First-principles data

Task: estimate the SevenNet-0 (machine-learned potential) result for a freestanding sheet of Hf2S8TiZr.
Answer: enthalpy of mixing from the two-dimensional end members Hf3TiS8 and Zr3TiS8 of the same structure type 0.483 meV/atom